DFT results

dibarium ferrite (space group P4/mmm) by r²SCAN+U → density 6.00 g/cm³, energy above competing phases 44 meV/atom